Simulation summary

Al6CuRu2 in C2/m, sheared by +4.5% between the [010] and [100] axes / PBEsol (remark: doubtful) / shearing stress (τ) 5.967 GPa
Bi3In4Sb in Pmma, sheared by +2.25% between the [100] and [001] axes / PBE / shearing stress (τ) 0.358 GPa
Bi3SbY4 in Pm-3m, sheared by +4.5% between the [110] and [001] axes / PBE / shearing stress (τ) 0.788 GPa
Ge4PbSi3 in Amm2, sheared by +6.75% between the [001] and [010] axes / PBE / shearing stress (τ) 2.898 GPa
Ge2K2Se5 in P21/m, sheared by +2.25% between the [001] and [010] axes / PBE / shearing stress (τ) 0.050 GPa